crystal, space group, method, result
monoclinic zirconium niobium tungsten carbide (ZrNb2WC4), No. 12, HISS, V/N 11 Å3/atom
tetragonal ordered MnIn0.5Al0.5, No. 123, PBEsol, D_calc 7.258 g/cm3; nearest-neighbor distance averaged over all atoms 2.633 Å; lattice constant a 2.818 Å; c 7.252 Å; average In-site bond length (14 nearest neighbors) 2.936 Å